compound, system, theory, remark, result
clean C54 TiSi₂(001) surface, "surface Ti atom (bonded to 7 Si, and to N of the adsorbate; 0.2 Å above the adsorbate-free surface's top heavy atom; one of 2 alike) beside reacted Sn(NMe2)4 (split into C2H6NSn (on Si and Ti), 2 × C2H6N (on Ti) and C2H6N (on Si)), coverage = 0.64/nm2", r2SCAN ΔSCF on r2SCAN+rVV10 geometries, "its lab check passed, but had no case like this; the thin slab distorts; the surface is metastable, as it has a lower form; its calibration, in a metal, may not carry over; other products may be lower", Ti 2p3/2 core-electron binding energy (CEBE) from EF on a scale anchored to one measured line 454.17 eV
"molecular O₂ trapped interstitially in an amorphous In/Ga/Zn oxide, In:Ga:Zn = 1:2:1", "charge 0, as a triplet O2 molecule, with O bonded to no metal, and O bonded to Zn at 2.32 Å", r²SCAN, a learned potential made the glass, O–O bond distance 1.221 angstrom; wavenumber of the highest harmonic normal mode of the defect in a frozen host 1452 cm^-1; average Bader charge of those O atoms -0.11 e